Formula, Space group, System, Theory, Remark, Result
cubic Cu, Fm-3m, "pair of substitutional Mo and S atoms on the Cu sublattice, 108-site supercell, 4.53 Å apart, on lattice sites 4.37 Å apart, sharing 2 host neighbours", r2SCAN meta-GGA, "this method missed its lab check on indium's pairs in Cu and Ag; the interaction reaches far, so further shells and periodic images may matter", binding energy (positive if they attract) 0.087 eV
one Ni atom on free-standing single-layer h-BN from which one hexagonal ring of six atoms is removed, -, -, RPBE on r2SCAN+rVV10 geometries, the same calculation in r2SCAN+rVV10 missed its lab check, "binding energy (at its deepest site, against the free atom, positive if bound) 4.75 eV; energy relative to an adatom on the pristine sheet (at its deepest site) -4.32 eV"
one Sb atom on free-standing pristine monolayer 1H-MoSe2, -, -, r2SCAN+rVV10, this method missed its lab check, "binding energy (at its deepest site, against the free atom, positive if bound) 0.29 eV; energy relative to the free atom (at the transition state for passing through) 4.32 eV; energy relative to bulk Sb (at its deepest site) 2.51 eV; energy relative to bulk Sb (at the transition state for passing through) 7.11 eV"
cubic Al, Fm-3m, "pair of substitutional silicon (replacing aluminum) and interstitial hydrogen atoms, 108-site supercell", RPBE on rescaled r2SCAN geometries, "not checked against measurements; takes r2SCAN's k-mesh correction, which is too large for this functional", "binding energy (of the most stable configuration found, positive if they attract) 0.003 eV"
"one Cu atom on free-standing monolayer 1H-MoS2 with one S vacancy in the top face, under 6% biaxial tensile strain", -, -, r2SCAN+rVV10, this method missed its lab check, "binding energy (at its deepest site, against the free atom, positive if bound) 3.62 eV; energy relative to the free atom (at the transition state for passing through) -2.49 eV; energy relative to bulk Cu (at its deepest site) 0.52 eV; energy relative to bulk Cu (at the transition state for passing through) 1.64 eV; energy relative to an adatom on the pristine sheet (at its deepest site) -1.06 eV; energy relative to an adatom on the pristine sheet (at the transition state for passing through) 0.06 eV"
one W atom on free-standing monolayer graphene with a V2 defect singly H-terminated at all 4 rim sites, -, -, HSE06+rVV10 on r2SCAN+rVV10 geometries, the same calculation in r2SCAN+rVV10 missed its lab check; a lower state that displaces an atom of the sheet isn't counted, "binding energy (at its deepest site, against the free atom, positive if bound) 0.82 eV; energy relative to an adatom on the pristine sheet (at its deepest site) -0.27 eV"
"Co adatom on free-standing 1L 1H-WSe2 with a V_W + 3V_Se defect complex of adjacent sites, cut from the upper face", -, -, RPBE on r2SCAN+rVV10 geometries, the same calculation in r2SCAN+rVV10 missed its lab check, "binding energy (at its deepest site, against the free atom, positive if bound) 4.55 eV; energy relative to the free atom (at the transition state for passing through) -4.51 eV; energy relative to an adatom on the pristine sheet (at its deepest site) -3.25 eV; energy relative to an adatom on the pristine sheet (at the transition state for passing through) -3.21 eV"
"lone titanium (Ti) atom on free-standing pristine monolayer 1H-WSe2, lattice stretched 6% in both in-plane directions", -, -, HSE06+rVV10 on r2SCAN+rVV10 geometries, the same calculation in r2SCAN+rVV10 missed its lab check, "binding energy (at its deepest site, against the free atom, positive if bound) 5.07 eV"
"single Ta atom on a freestanding h-BN sheet, one layer thick, with one B atom removed", -, -, HSE06+rVV10 on r2SCAN+rVV10 geometries, the same calculation in r2SCAN+rVV10 missed its lab check, "binding energy (at its deepest site, against the free atom, positive if bound) 12.05 eV; energy relative to the free atom (at the transition state for passing through) -10.84 eV; energy relative to an adatom on the pristine sheet (at its deepest site) -11.37 eV; energy relative to an adatom on the pristine sheet (at the transition state for passing through) -10.16 eV"
"single Pt adatom on suspended graphene with one C vacancy, biaxially stretched by 6%", -, -, RPBE on r2SCAN+rVV10 geometries, the same calculation in r2SCAN+rVV10 missed its lab check, "binding energy (at its deepest site, against the free atom, positive if bound) 7.81 eV; energy relative to the free atom (at the transition state for passing through) -6.68 eV; energy relative to an adatom on the pristine sheet (at its deepest site) -6.29 eV; energy relative to an adatom on the pristine sheet (at the transition state for passing through) -5.15 eV"
"Al adatom on freestanding h-BN monolayer with a one-ring, six-atom pore, 6 rim atoms each bonded to one H", -, -, HSE06+rVV10 on r2SCAN+rVV10 geometries, the same calculation in r2SCAN+rVV10 missed its lab check, "binding energy (at its deepest site, against the free atom, positive if bound) 0.65 eV; energy relative to the free atom (at the transition state for passing through) 0.44 eV; energy relative to an adatom on the pristine sheet (at its deepest site) -0.32 eV; energy relative to an adatom on the pristine sheet (at the transition state for passing through) 0.76 eV"
"one Na atom on an ideal, vacancy-free GaSe ML membrane (freestanding)", -, -, rev-vdW-DF2 on r2SCAN+rVV10 geometries, the same calculation in r2SCAN+rVV10 missed its lab check; may not be converged, "binding energy (at its deepest site, against the free atom, positive if bound) 0.83 eV; energy relative to the free atom (at the transition state for passing through) 0.95 eV"
Rh single atom on defective free-standing 1H-MoSe2 monolayer with a seven-atom vacancy (1 Mo + its 6 Se neighbours), -, -, r2SCAN+rVV10, this method missed its lab check; includes a lasting relaxation of the sheet; the empty opening is metastable, "binding energy (at its deepest site, against the free atom, positive if bound) 6.84 eV; energy relative to bulk Rh (at its deepest site) -1.06 eV; energy relative to an adatom on the pristine sheet (at its deepest site) -4.15 eV"
cubic Mo, Im-3m, "Ti–Ti solute pair (both atoms on Mo lattice sites), 108-site supercell, 4.47 Å apart, on lattice sites 4.46 Å apart, sharing 2 host neighbours", PBEsol on rescaled r2SCAN geometries, the same calculation in r2SCAN missed its lab check on indium's pairs in Cu and Ag, binding energy (positive if they attract) -0.045 eV
"single Cr adatom on suspended graphene with one C vacancy, biaxially stretched by 4%", -, -, r2SCAN+rVV10, this method missed its lab check, "binding energy (at its deepest site, against the free atom, positive if bound) 6.81 eV; energy relative to the free atom (at the transition state for passing through) -5.07 eV; energy relative to bulk Cr (at its deepest site) -3.06 eV; energy relative to bulk Cr (at the transition state for passing through) -1.33 eV; energy relative to an adatom on the pristine sheet (at its deepest site) -6.21 eV; energy relative to an adatom on the pristine sheet (at the transition state for passing through) -4.47 eV"
one Na atom on free-standing monolayer 1H-MoS2 with O in place of one S of the upper face, -, -, rev-vdW-DF2 on r2SCAN+rVV10 geometries, the same calculation in r2SCAN+rVV10 missed its lab check, "binding energy (at its deepest site, against the free atom, positive if bound) 1.58 eV; energy relative to the free atom (at the transition state for passing through) 6.06 eV; energy relative to an adatom on the pristine sheet (at its deepest site) -0.40 eV; energy relative to an adatom on the pristine sheet (at the transition state for passing through) 7.24 eV"
single Ca atom on suspended h-BN monolayer with a tetravacancy centred on one N whose 6 edge atoms are substituted by O, -, -, rev-vdW-DF2 on r2SCAN+rVV10 geometries, the same calculation in r2SCAN+rVV10 missed its lab check, "binding energy (at its deepest site, against the free atom, positive if bound) 1.42 eV; energy relative to an adatom on the pristine sheet (at its deepest site) -1.22 eV"
one Hf atom on free-standing graphene bearing a double vacancy with 4 rim substitutions alternating between N and O, -, -, rev-vdW-DF2 on r2SCAN+rVV10 geometries, the same calculation in r2SCAN+rVV10 missed its lab check, "binding energy (at its deepest site, against the free atom, positive if bound) 7.69 eV; energy relative to the free atom (at the transition state for passing through) -4.78 eV; energy relative to an adatom on the pristine sheet (at its deepest site) -6.07 eV; energy relative to an adatom on the pristine sheet (at the transition state for passing through) -3.17 eV"
lone Hf atom on a substrate-free h-BN monolayer with a four-atom hole left by taking out one N and its three nearest neighbours, -, -, RPBE on r2SCAN+rVV10 geometries, the same calculation in r2SCAN+rVV10 missed its lab check, "binding energy (at its deepest site, against the free atom, positive if bound) 12.28 eV; energy relative to an adatom on the pristine sheet (at its deepest site) -12.16 eV"
single Pt adatom on a free-standing pristine 1H-WSe2 monolayer, -, -, HSE06+rVV10 on r2SCAN+rVV10 geometries, the same calculation in r2SCAN+rVV10 missed its lab check, "binding energy (at its deepest site, against the free atom, positive if bound) 2.58 eV; energy relative to the free atom (at the transition state for passing through) -0.15 eV"
single Au atom on free-standing monolayer 1H-WS2 with one S of the top layer substituted by O, -, -, RPBE on r2SCAN+rVV10 geometries, the same calculation in r2SCAN+rVV10 missed its lab check, "binding energy (at its deepest site, against the free atom, positive if bound) 0.25 eV; energy relative to the free atom (at the transition state for passing through) 7.42 eV; energy relative to an adatom on the pristine sheet (at its deepest site) 0.01 eV; energy relative to an adatom on the pristine sheet (at the transition state for passing through) 7.68 eV"
one Sn atom on free-standing graphene with a six-atom hole (one ring) whose 6 rim atoms are replaced by N, -, -, RPBE on r2SCAN+rVV10 geometries, the same calculation in r2SCAN+rVV10 missed its lab check, "binding energy (at its deepest site, against the free atom, positive if bound) 3.85 eV; energy relative to an adatom on the pristine sheet (at its deepest site) -3.87 eV"
"one W atom on free-standing monolayer h-BN with a single B vacancy, at 2% biaxial tension", -, -, RPBE on r2SCAN+rVV10 geometries, the same calculation in r2SCAN+rVV10 missed its lab check, "binding energy (at its deepest site, against the free atom, positive if bound) 9.72 eV; energy relative to the free atom (at the transition state for passing through) -8.50 eV; energy relative to an adatom on the pristine sheet (at its deepest site) -9.82 eV; energy relative to an adatom on the pristine sheet (at the transition state for passing through) -8.59 eV"
one Nb atom on free-standing pristine monolayer 1H-MoSe2, -, -, HSE06+rVV10 on r2SCAN+rVV10 geometries, the same calculation in r2SCAN+rVV10 missed its lab check; a lower state that displaces an atom of the sheet isn't counted, "binding energy (at its deepest site, against the free atom, positive if bound) 3.47 eV"